Q: What does DFT (PBEsol) give for Ni substituting for Ru at the Σ5 (210)[001] symmetric tilt grain boundary in CsCl-type RuAl (one solute atom per 1.19 nm²) (remark: not checked against measurements)?
A: The solute segregation energy to the energetically preferred site from a substitutional site in bulk RuAl (negative if bound) is 0.05 eV.